First-principles data

## AlCpI2 adsorbed on Al/Sc-terminated Al3Sc(111)
rev-vdW-DF2 results
minimum Al-Al bond length between adsorbate and surface: 2.59 Å
d(Al_ads–Sc_surf), shortest: 3.19 Å
d(C_ads–Sc_surf), shortest: 2.69 Å
d(I_ads–Sc_surf), shortest: 3.04 Å
longest intra-adsorbate C-C bond length: 1.46 Å
Al–C bond length in the adsorbate: 2.09 Å

## Al(Me-amd)(CH3) adsorbed on Al-terminated RuAl(100), Me-amd: N,N'-dimethylacetamidinate
rev-vdW-DF2 results
minimum Al-Al bond length between adsorbate and surface: 2.58 Å
d(N_ads–Al_surf), shortest: 2.03 Å
d(C_ads–Al_surf), shortest: 2.04 Å
d_max(Al-C) within the adsorbate: 2.50 Å
d_max(Al-N) within the adsorbate: 1.96 Å
d_max(C-N) within the adsorbate: 1.56 Å

## AlHCl2 on Al-terminated Al3Ta(110)
rev-vdW-DF2 results
minimum Al-Al bond length between adsorbate and surface: 2.62 Å
d(Al_ads–Ta_surf), shortest: 2.68 Å
d(Cl_ads–Al_surf), shortest: 2.63 Å
d(H_ads–Al_surf), shortest: 1.76 Å
d_max(Al-Cl) within the adsorbate: 2.25 Å
Al–H bond length in the adsorbate: 1.77 Å